Computed values

| Crystal | Symmetry | System | Method | Remark | Result |
|---|---|---|---|---|---|
| ordered In0.25Al0.75As | P-43m | nickel-for-indium substitution, an ordered alloy | r²SCAN with HSE06 band edges | such peaks were too low in GaN; this method missed its lab check on levels | free-to-bound emission peak (radiative electron capture, initial q = 0) 1.14 eV |
| tetragonal perovskite BTO | - | palladium-for-titanium substitution | r²SCAN with HSE06 band edges | the perfect host is probably unstable at 0 K; such peaks were too low in GaN | luminescence band maximum for radiative capture of a hole by the defect with charge -1 0.84 eV |